Q: What does harmonic transition-state theory on rev-vdW-DF2 give for the reaction Hf(N(CH3)2)4* → Hf(CH3NCH2)(N(CH3)2)3* + H* on Hf/N-terminated HfN(100) (remark: this method missed its lab check on barriers; the program warned about an electronic state; the barrier may be too low, as DFT didn't follow the whole path)?
A: The log10 of the forward rate coefficient in s⁻¹ at 200 °C is 9.3, the log10 of the forward rate coefficient in s⁻¹ at 300 °C is 9.8, the log10 of the forward rate coefficient in s⁻¹ at 400 °C is 10.2, the log10 of the backward rate constant in site⁻¹ s⁻¹ at 300 °C and unit coverages is 2.7 and the log10 of the reactive sticking coefficient at 300 °C is 0.0.

Q: What does harmonic transition-state theory on r2SCAN+rVV10//rev-vdW-DF2 give for the bond scission of adsorbed CH2OH that gives HCHO* and H* on rhodium (211) (remark: the same calculation in rev-vdW-DF2 missed its lab check on barriers; the slab's lower magnetic state isn't used)?
A: The log10 of the forward rate coefficient in s⁻¹ at 200 °C is 8.2, the log10 of the forward rate coefficient in s⁻¹ at 300 °C is 9.0, the log10 of the forward rate coefficient in s⁻¹ at 400 °C is 9.6 and the log10 of the backward rate constant in site⁻¹ s⁻¹ at 300 °C and unit coverages is 5.1.

Task: estimate the harmonic transition-state theory on rev-vdW-DF2 result for the reaction HCN* → CH* + N* on Si-terminated ZrSi2(021) (axes c < a < b) (remark: this method missed its lab check on barriers).
Answer: log10 of the forward rate coefficient in s⁻¹ at 200 °C 0.7, log10 of the forward rate coefficient in s⁻¹ at 300 °C 2.9, log10 of the forward rate coefficient in s⁻¹ at 400 °C 4.5, log10 of the backward rate constant in site⁻¹ s⁻¹ at 300 °C and unit coverages -7.3 and log10 of the reactive sticking coefficient at 300 °C 0.0

Q: What does harmonic transition-state theory on r2SCAN+rVV10//rev-vdW-DF2 give for CH3N(CH3)CHC(CH3)(O)O(a) → CH3N(CH)CH3(a) + CH3C(O)O(a) on the copper (111) surface (remark: the same calculation in rev-vdW-DF2 missed its lab check on barriers)?
A: The log10 of the forward rate coefficient in s⁻¹ at 200 °C is 7.0, the log10 of the forward rate coefficient in s⁻¹ at 300 °C is 8.1, the log10 of the forward rate coefficient in s⁻¹ at 400 °C is 8.9 and the log10 of the backward rate constant in site⁻¹ s⁻¹ at 300 °C and unit coverages is 0.5.

Task: estimate the harmonic transition-state theory on optB88-vdW//rev-vdW-DF2 result for H atom transfer from adsorbed CH3CH2CH2CH2 to the Si-terminated C54-TiSi2(111) surface, leaving CH3CH2CH2CH* (remark: the same calculation in rev-vdW-DF2 missed its lab check on barriers).
Answer: log10 of the forward rate coefficient in s⁻¹ at 200 °C 4.5, log10 of the forward rate coefficient in s⁻¹ at 300 °C 6.0, log10 of the forward rate coefficient in s⁻¹ at 400 °C 7.1 and log10 of the backward rate constant in site⁻¹ s⁻¹ at 300 °C and unit coverages 8.7

Q: What does harmonic transition-state theory on r2SCAN+rVV10//rev-vdW-DF2 give for cleavage of bromine from surface-bound AlBr2I, with AlBrI and Br both staying adsorbed, on Al3Ti(110) terminated by aluminum (remark: the same calculation in rev-vdW-DF2 missed its lab check on barriers)?
A: The log10 of the forward rate coefficient in s⁻¹ at 200 °C is 11.5, the log10 of the forward rate coefficient in s⁻¹ at 300 °C is 11.7, the log10 of the forward rate coefficient in s⁻¹ at 400 °C is 11.8, the log10 of the backward rate constant in site⁻¹ s⁻¹ at 300 °C and unit coverages is 11.7 and the log10 of the reactive sticking coefficient at 300 °C is 0.0.

Task: estimate the harmonic transition-state theory on rev-vdW-DF2 result for H transfer to the surface, SiH2OC(CH3)(CHC(CH3)(O))* → SiHOC(CH3)(CHC(CH3)(O))* + H*, on Si-terminated NiSi2(111) (remark: this method missed its lab check on barriers).
Answer: log10 of the forward rate coefficient in s⁻¹ at 200 °C 7.7, log10 of the forward rate coefficient in s⁻¹ at 300 °C 8.6, log10 of the forward rate coefficient in s⁻¹ at 400 °C 9.2 and log10 of the backward rate constant in site⁻¹ s⁻¹ at 300 °C and unit coverages 7.0

Q: What does harmonic transition-state theory on rev-vdW-DF2 give for cyclo[C(CH2CH3)(SiCl3)CHCHCHCH]* → cyclo[C(CH2CH3)(SiCl2)CHCHCHCH]* + Cl* on δ-Ni2Si(100) with Ni termination, lattice axes ordered b < a < c (remark: this method missed its lab check on barriers)?
A: The log10 of the forward rate coefficient in s⁻¹ at 200 °C is 4.5, the log10 of the forward rate coefficient in s⁻¹ at 300 °C is 5.8, the log10 of the forward rate coefficient in s⁻¹ at 400 °C is 6.7, the log10 of the backward rate constant in site⁻¹ s⁻¹ at 300 °C and unit coverages is -5.6 and the log10 of the reactive sticking coefficient at 300 °C is 0.0.

Task: estimate the harmonic transition-state theory on RPBE//rev-vdW-DF2 result for the reaction CHCH(O)CHC* + O* → CCHCH(C)O* + OH* on Ru(0001).
Answer: log10 of the forward rate constant in s⁻¹ at 200 °C, per site at unit coverages -1.7, log10 of the forward rate constant in s⁻¹ at 300 °C, per site at unit coverages 1.0, log10 of the forward rate constant in s⁻¹ at 400 °C, per site at unit coverages 2.9 and log10 of the backward rate constant in site⁻¹ s⁻¹ at 300 °C and unit coverages 4.7

Task: estimate the harmonic transition-state theory on rev-vdW-DF2 result for the reaction Al(N(CH3)2)(C2H5)2* → Al(C2H5)2* + N(CH3)2* on Al-terminated Al3Ta(110) (remark: this method missed its lab check on barriers).
Answer: log10 of the forward rate coefficient in s⁻¹ at 200 °C 4.9, log10 of the forward rate coefficient in s⁻¹ at 300 °C 6.4, log10 of the forward rate coefficient in s⁻¹ at 400 °C 7.5, log10 of the backward rate constant in site⁻¹ s⁻¹ at 300 °C and unit coverages 7.8 and log10 of the reactive sticking coefficient at 300 °C 0.0

Task: estimate the harmonic transition-state theory on optB88-vdW//rev-vdW-DF2 result for the reaction Mo(EtCp)2* + O* → Mo(cyclo[C(CHCH3)CHCHCHCH])(EtCp)* + OH* on Mo(110) (remark: the same calculation in rev-vdW-DF2 missed its lab check on barriers; the barrier may be too low, as DFT didn't follow the whole path).
Answer: log10 of the forward rate constant in s⁻¹ at 200 °C, per site at unit coverages -8.5, log10 of the forward rate constant in s⁻¹ at 300 °C, per site at unit coverages -4.9, log10 of the forward rate constant in s⁻¹ at 400 °C, per site at unit coverages -2.4 and log10 of the backward rate constant in site⁻¹ s⁻¹ at 300 °C and unit coverages 0.7

Q: What does harmonic transition-state theory on RPBE//rev-vdW-DF2 give for the reaction Ir(MeCp)(cod)* + O* → Ir(cod)* + cyclo[C(CH3)(O)CHCHCHCH]* on Ir(211) precovered with 7.7 O per nm² (1.82 nm² cell, cod: 1,5-cyclooctadiene) (remark: an adsorbed state may be short-lived; the path may rise further; the barrier may be too low, as DFT didn't follow the whole path; only an estimate, as no saddle converged; may be too fast, as any rise to the separated fragments isn't counted)?
A: The log10 of the forward rate constant in s⁻¹ at 200 °C, per site at unit coverages is -32.7, the log10 of the forward rate constant in s⁻¹ at 300 °C, per site at unit coverages is -25.2 and the log10 of the forward rate constant in s⁻¹ at 400 °C, per site at unit coverages is -19.9.

Task: estimate the harmonic transition-state theory on optB88-vdW//rev-vdW-DF2 result for cyclo[CH(SiCl3)CHCHCHCH]* → cyclo[CH(SiCl2)CHCHCHCH]* + Cl* on Co/Si-terminated CoSi(100) (remark: the same calculation in rev-vdW-DF2 missed its lab check on barriers; DFT didn't follow the whole path).
Answer: log10 of the forward rate coefficient in s⁻¹ at 200 °C 4.1, log10 of the forward rate coefficient in s⁻¹ at 300 °C 5.5, log10 of the forward rate coefficient in s⁻¹ at 400 °C 6.5, log10 of the backward rate constant in site⁻¹ s⁻¹ at 300 °C and unit coverages -3.7 and log10 of the reactive sticking coefficient at 300 °C -0.2

Q: What does harmonic transition-state theory on rev-vdW-DF2 give for the bond scission of adsorbed CH3CHCO that gives CH2CHCO* and H* on cobalt (0001) (remark: this method missed its lab check on barriers)?
A: The log10 of the forward rate coefficient in s⁻¹ at 200 °C is 8.0, the log10 of the forward rate coefficient in s⁻¹ at 300 °C is 8.8, the log10 of the forward rate coefficient in s⁻¹ at 400 °C is 9.4, the log10 of the backward rate constant in site⁻¹ s⁻¹ at 300 °C and unit coverages is 5.7 and the log10 of the reactive sticking coefficient at 300 °C is 0.0.

Task: estimate the harmonic transition-state theory on rev-vdW-DF2 result for cleavage of hydrogen from surface-bound CH3C(C)CH3, with CH3C(C)CH2 and H both staying adsorbed, on TaSi2(10-12) terminated by silicon (remark: this method missed its lab check on barriers).
Answer: log10 of the forward rate coefficient in s⁻¹ at 200 °C 6.5, log10 of the forward rate coefficient in s⁻¹ at 300 °C 7.8 and log10 of the forward rate coefficient in s⁻¹ at 400 °C 8.7

Task: estimate the harmonic transition-state theory on RPBE//rev-vdW-DF2 result for scission of SiCl3I* into SiCl2I* and Cl* on the (011) face of IrSi terminated by Si (axes b < a < c) (remark: further bonds break past the saddle; the reactant is unbound in this method, so this means little).
Answer: log10 of the forward rate coefficient in s⁻¹ at 200 °C 2.6, log10 of the forward rate coefficient in s⁻¹ at 300 °C 4.3 and log10 of the forward rate coefficient in s⁻¹ at 400 °C 5.5

Task: estimate the harmonic transition-state theory on r2SCAN+rVV10//rev-vdW-DF2 result for SiH2Cl2* dissociation to SiH2Cl* + Cl* over Si-terminated HfSi(210) (lattice constants b < c < a) (remark: the same calculation in rev-vdW-DF2 missed its lab check on barriers; it probably has a faster way to split).
Answer: log10 of the forward rate coefficient in s⁻¹ at 200 °C 11.0, log10 of the forward rate coefficient in s⁻¹ at 300 °C 11.3, log10 of the forward rate coefficient in s⁻¹ at 400 °C 11.5, log10 of the backward rate constant in site⁻¹ s⁻¹ at 300 °C and unit coverages 6.2 and log10 of the reactive sticking coefficient at 300 °C 0.0

Q: What does harmonic transition-state theory on r2SCAN+rVV10//rev-vdW-DF2 give for the reaction Ta(N(CH3)2)(NH2)* → Ta(HN(CH3)2)(NH)* on N-terminated ε-TaN(10-11) (remark: the same calculation in rev-vdW-DF2 missed its lab check on barriers)?
A: The log10 of the forward rate coefficient in s⁻¹ at 200 °C is -2.5, the log10 of the forward rate coefficient in s⁻¹ at 300 °C is 0.3, the log10 of the forward rate coefficient in s⁻¹ at 400 °C is 2.3 and the log10 kr (s⁻¹) for the reverse reaction at 300 °C is 2.2.

Q: What does harmonic transition-state theory on optB88-vdW//rev-vdW-DF2 give for bond cleavage in Mo(NH3)Cl3* yielding Mo(NH2)Cl3* and H* on the Mo/N-terminated (001) facet of β-phase Mo2N (remark: the same calculation in rev-vdW-DF2 missed its lab check on barriers)?
A: The log10 of the forward rate coefficient in s⁻¹ at 200 °C is 3.9, the log10 of the forward rate coefficient in s⁻¹ at 300 °C is 5.3, the log10 of the forward rate coefficient in s⁻¹ at 400 °C is 6.3 and the log10 of the backward rate constant in site⁻¹ s⁻¹ at 300 °C and unit coverages is -1.4.

Q: What does harmonic transition-state theory on rev-vdW-DF2 give for the reaction cyclo[CCHCHCHCH]* → CHCHCHCCH* on Si-terminated MnP-type RhSi(011) (axes b < a < c) (remark: this method missed its lab check on barriers)?
A: The log10 of the forward rate coefficient in s⁻¹ at 200 °C is -1.7, the log10 of the forward rate coefficient in s⁻¹ at 300 °C is 0.9, the log10 of the forward rate coefficient in s⁻¹ at 400 °C is 2.7 and the log10 kr (s⁻¹) for the reverse reaction at 300 °C is 6.3.

Q: What does harmonic transition-state theory on r2SCAN+rVV10//rev-vdW-DF2 give for Al(C2H5)F2* dissociation into AlF2* and C2H5* on the Al/Ni-terminated NiAl(110) surface (remark: the same calculation in rev-vdW-DF2 missed its lab check on barriers)?
A: The log10 of the forward rate coefficient in s⁻¹ at 200 °C is 3.6, the log10 of the forward rate coefficient in s⁻¹ at 300 °C is 5.2, the log10 of the forward rate coefficient in s⁻¹ at 400 °C is 6.3, the log10 of the backward rate constant in site⁻¹ s⁻¹ at 300 °C and unit coverages is 10.8 and the log10 of the reactive sticking coefficient at 300 °C is 0.0.

Task: estimate the harmonic transition-state theory on optB88-vdW//rev-vdW-DF2 result for PH2(ads) → PH(ads) + H(ads) on Al-terminated θ-phase CuAl2(001) (remark: the same calculation in rev-vdW-DF2 missed its lab check on barriers).
Answer: log10 of the forward rate coefficient in s⁻¹ at 200 °C 8.9, log10 of the forward rate coefficient in s⁻¹ at 300 °C 9.6, log10 of the forward rate coefficient in s⁻¹ at 400 °C 10.1 and log10 of the backward rate constant in site⁻¹ s⁻¹ at 300 °C and unit coverages 5.0

Q: What does harmonic transition-state theory on optB88-vdW//rev-vdW-DF2 give for the reaction SiFCH3* → CH3* + SiF* on Si-terminated PtSi(011) (axes b < a < c) (remark: the same calculation in rev-vdW-DF2 missed its lab check on barriers)?
A: The log10 of the forward rate coefficient in s⁻¹ at 200 °C is 0.3, the log10 of the forward rate coefficient in s⁻¹ at 300 °C is 2.4, the log10 of the forward rate coefficient in s⁻¹ at 400 °C is 3.9 and the log10 of the backward rate constant in site⁻¹ s⁻¹ at 300 °C and unit coverages is -1.6.

Task: estimate the harmonic transition-state theory on rev-vdW-DF2 result for the reaction AlH(N(CH3)3)* → Al(N(CH3)3)* + H* on Al/Co-terminated CoAl(110) (remark: this method missed its lab check on barriers).
Answer: log10 of the forward rate coefficient in s⁻¹ at 200 °C 13.0, log10 of the forward rate coefficient in s⁻¹ at 300 °C 13.1, log10 of the forward rate coefficient in s⁻¹ at 400 °C 13.1 and log10 of the backward rate constant in site⁻¹ s⁻¹ at 300 °C and unit coverages 10.7